DFT results

[rVV10] C7H8P4Te [P21]: hole effective mass (harmonic mean over directions) = 0.905 m0
[r2SCAN] ordered AgCd0.5Zn1.5GaS4 [P1]: hole effective mass (harmonic mean over directions) = 0.571 m0
[PBEsol] MgSn4Se5 [I4/m] (remark: doubtful: the gap is so narrow that the bands may be inverted): hole effective mass (harmonic mean over directions) = 0.130 m0
[r2SCAN] Ba3SSe2 [Immm]: hole effective mass (harmonic mean over directions) = 0.565 m0
[SOGGA] Cd3STe2 [Imm2], -3% equibiaxial strain in (001), other strain components zero: hole effective mass (harmonic mean over directions) = 0.167 m0, E(ε) − E(0) = 20.33 meV atom⁻¹, avg. in-plane stress (+ = tension) = -3.564 GPa
[r2SCAN] Mg3N2 [P-3m1]: hole effective mass (harmonic mean over directions) = 0.478 m0
[r2SCAN] Hf2RuPdP2 [Ama2]: hole effective mass (harmonic mean over directions) = 0.424 m0, relative energy vs. I-42d ordering = 5.262 meV atom⁻¹
[PBEsol] Pb3GeS4 [Pmn21]: hole effective mass (harmonic mean over directions) = 0.285 m0
[PBEsol] InAl5N6 [P3m1], under biaxial strain of -2% in the (0001) plane: hole effective mass (harmonic mean over directions) = 0.753 m0, E(ε) − E(0) = 11.85 meV atom⁻¹, avg. in-plane stress (+ = tension) = -8.571 GPa
[r2SCAN] wurtzite gallium(III) phosphide [P63mc], strained +1.5% in shear between [1-100] and [0001]: hole effective mass (harmonic mean over directions) = 0.281 m0, E(ε) − E(0) = 0.669 meV atom⁻¹, shearing stress = 0.715 GPa; vs experimental value: unstrained GaP (F-43m): hole mass 0.5 m_e (298 K)
[r2SCAN] La4Cu4O4SSe3 [P4mm], +1.6% axial strain along [110] at fixed cross-section: hole effective mass (harmonic mean over directions) = 0.735 m0, E(ε) − E(0) = 2.213 meV atom⁻¹, uniaxial stress σ (positive in tension) = 2.637 GPa
[LDA] ordered Ba0.5Ca0.5Mg2As2 [Cmme] (remark: doubtful): hole effective mass (harmonic mean over directions) = 0.426 m0
[SCAN] Ba2SrHf3O9 [P4/mmm] (remark: doubtful): hole effective mass (harmonic mean over directions) = 1.310 m0
[LAK] CSe2 (carbon diselenide) [P42/mnm], strained +0.75% in shear between [110] and [001] (remark: doubtful): hole effective mass (harmonic mean over directions) = 0.935 m0
[LDA] beta-silicon nitride [P63/m]: hole effective mass (harmonic mean over directions) = 0.975 m0
[r²SCAN+rVV10] Sn2SSe3 [Cm] (remark: doubtful): hole effective mass (harmonic mean over directions) = 0.598 m0
[GLLB-SC] orthorhombic perovskite SZO [Pnma], under biaxial strain of +3% in the (100) plane (remark: doubtful): hole effective mass (harmonic mean over directions) = 3.365 m0
[PBEsol] hexagonal cadmium selenide, ε_[1-100] = +1.2%, uniaxial: hole effective mass (harmonic mean over directions) = 0.172 m0, E(ε) − E(0) = 0.540 meV atom⁻¹, uniaxial stress σ (positive in tension) = 0.519 GPa; vs experimental value: unstrained CdSe (P63mc): hole mass 0.6 m_e
[mTASK] InGaAl5N7 [R3m]: hole effective mass (harmonic mean over directions) = 0.746 m0
[TASK] magnesium aluminum oxide spinel, -1.5% equibiaxial strain in (110), other strain components zero: hole effective mass (harmonic mean over directions) = 2.142 m0
[r²SCAN+D3(BJ)] C23H11F5Te2S2 [P-1] (remark: doubtful): hole effective mass (harmonic mean over directions) = 3.370 m0
[HLE17] PbCd3SeTe3 [Pmm2], under biaxial strain of +1% in the (001) plane (remark: doubtful): hole effective mass (harmonic mean over directions) = 1.104 m0
[r²SCAN+D3(BJ)] C6H12N2O8 [P-1] (remark: doubtful): hole effective mass (harmonic mean over directions) = 3.106 m0
[rVV10] PbZnTe2 [R3m], under biaxial strain of +1% in the (0001) plane: hole effective mass (harmonic mean over directions) = 0.344 m0, E(ε) − E(0) = 1.242 meV atom⁻¹, avg. in-plane stress (+ = tension) = 0.546 GPa